First-principles data

LDA gives MgScTiS4 (Imma) a DOS near E_F (about ±0.4 eV) of 0.508 states/eV per atom, a degree of spin polarisation around E_F of 49.23 % and a largest single-site spin moment (m_max) of 0.777 μB.